When K2Ti2S5 [C2/c, #15] is calculated with DFT (r2SCAN), the mh* (4° from a) is 1.9 mₑ, the hole effective mass along the b axis is 2.7 mₑ and the effective mass of holes at 4° to the ab-plane normal is 6.9 mₑ.
We ran DFT (r2SCAN) on ordered ScGa0.5Al0.5 [P4/mmm, #123] and found that its average interband contribution to Im(ε) in the 800–2500 nm range is 24.
We ran DFT (r2SCAN) on MgAl2SnO6 [R3, #146] and found that its number of 3p electrons per aluminum atom in filled states is 0.7, its mean energy of the filled aluminum 3p states measured from the valence band edge is -3.54 eV, its number of 5s electrons per tin atom in filled states is 0.6, its mean energy of the filled tin 5s states measured from the valence band edge is -6.12 eV, its number of 5p electrons per tin atom in filled states is 0.9 and its mean energy of the filled tin 5p states measured from the valence band edge is -3.61 eV.
We ran DFT (r2SCAN) on RhPt2Zn3 [P4/mmm, #123] and found that its elastic stiffness C11 is 218 GPa, its elastic stiffness C12 is 204 GPa, its elastic stiffness C13 is 170 GPa, its elastic stiffness C33 is 268 GPa, its elastic stiffness C44 is 99.8 GPa and its elastic stiffness C66 is 105 GPa.
When SrCuHgF6 [C2] is calculated with hybrid DFT (HSE06), the calculated energy gap is 4.25 eV.
When Sr4RhGe [C2/c, #15] is calculated with DFT (r2SCAN), the relative change in magnetic moment per unit volumetric strain, (dM/M)/(dV/V) is -0.65 and the bulk modulus (K) is 25.5 GPa.
When HfNbNi2Si4 [P4mm, #99] is calculated with DFT (r2SCAN), the DOS at EF is 0.32 per eV per atom.
When Ir-193 Mossbauer data on EuIr2Ga8 [Pbam, #55] is calculated with DFT (r2SCAN), the mean isomer shift δ with respect to metallic iridium is -0.29 mm/s.